With r2SCAN ΔSCF on r2SCAN+rVV10 geometries, we obtain for a surface Ge atom (bonded to 3 Ge, and to O of the adsorbate; 0.6 Å below the adsorbate-free surface's top heavy atom) beside intact adsorbed SiMe3(OMe) on clean Ge(100)-p(2×2) surface with asymmetric dimers (adsorbed at a surface density of 0.78 × 10¹⁴ per cm²) (remark: its lab check passed, but had no case like this; a 3p hole stands in for the 3d one) a core-level Ge 3d5/2 binding energy (from the vacuum level of the adsorbate-free surface, calibrated to one measured line) of 34.33 eV, a core-level Ge 3d5/2 binding-energy shift (relative to the substrate's own line) of 0.53 eV, an initial-state part of the Ge 3d5/2 shift (relative to the substrate's own line) of 0.41 eV and a final-state (screening) part of the Ge 3d5/2 shift (relative to the substrate's own line) of 0.12 eV.
Calculations on a surface Ge atom (bonded to H and 2 Ge, and to C of the adsorbate; 1.4 Å below the adsorbate-free surface's top heavy atom) beside reacted CO (inserted into a surface Ge-Si bond) on (100) surface of Si₀.₅Ge₀.₅ with each dimer capped by OH at silicon and H at germanium, the groups alternating sides along the row (adsorbed at a surface density of 0.82 × 10¹⁴ per cm²) with HSE06 ΔSCF on r2SCAN+rVV10 geometries (remark: one random arrangement of the alloy; a 3p hole stands in for the 3d one; other products may be lower) yield a core-level Ge 3d5/2 binding energy (from the vacuum level of the adsorbate-free surface, calibrated to one measured line) of 33.74 eV and a core-level Ge 3d5/2 binding-energy shift (relative to the substrate's own line) of 0.32 eV.